First-principles data

potassium sodium gold carbide (K2NaAu3C6) (space group C2/m) / DFT-PBEsol / mean interatomic distance between sodium and its 8 nearest neighbouring atoms 2.859 Å / mean interatomic distance between potassium and its 8 nearest neighbouring atoms 3.002 Å